CCSD(T)//ωB97X-D3(BJ) run on the gas-phase dissociation SiF4(NHMe2) → SiF4 + HNMe2 (remark: not checked against measurements) finished: bond dissociation energy at 0 K = 0.52 eV
PBE0-D3(BJ)//ωB97X-D3(BJ) run on the gas-phase dissociation Hf(OMe)4(NMe3) → Hf(OMe)3(NMe3) + OCH3 (remark: not checked against measurements) finished: bond dissociation energy at 0 K = 4.91 eV
r²SCAN-D4//ωB97X-D3(BJ) run on the gas-phase dissociation Cr(CO)5(PH3) → Cr(CO)5 + PH3 (remark: not checked against measurements) finished: bond dissociation energy at 0 K = 1.54 eV
r²SCAN-D4//ωB97X-D3(BJ) run on gas-phase dissociation MnCp(CO)(NCMe) → MnCp(NCMe) + CO, NCMe: acetonitrile (remark: not checked against measurements; a ground state's spin is unsure) finished: bond dissociation energy at 0 K = 0.84 eV
CCSD(T)//ωB97X-D3(BJ) run on the gas-phase dissociation Ta(NtBu)Br → TaBr + NtBu (remark: not checked against measurements; includes a large, rough spin-orbit shift; a ground state's spin is unsure) finished: bond dissociation energy at 0 K = 6.12 eV
ωB97M-V//ωB97X-D3(BJ) run on loss of the hmds ligand from gas-phase GeF(hmds) to give GeF, hmds: bis(trimethylsilyl)amido (remark: not checked against measurements) finished: bond dissociation energy at 0 K = 4.04 eV
CCSD(T)//ωB97X-D3(BJ) run on gas-phase dissociation CoCp(OH2) → CoCp + H2O (remark: not checked against measurements; some of this molecule's thresholds have a large triples correction) finished: bond dissociation energy at 0 K = 0.90 eV
B2GP-PLYP-D3(BJ)//ωB97X-D3(BJ) run on gas-phase dissociation YCl2(OtBu) → YCl(OtBu) + Cl (remark: not checked against measurements) finished: bond dissociation energy at 0 K = 5.24 eV